At the r2SCAN+rVV10 level, a Cl atom (bonded to 2 Hf of the surface) of reacted GeCl4 (split into Cl3Ge (on Hf and O) and Cl (on Hf)) on bare monoclinic-phase HfO2 (-111) substrate (surface coverage 0.76 nm⁻²) (remark: other products may be lower) shows a minimum Cl–Hf bond distance to the substrate of 2.59 Å, a maximum Cl–Hf bond distance to the substrate of 2.99 Å and a height relative to the topmost heavy atom of the surface before adsorption of 0.9 Å.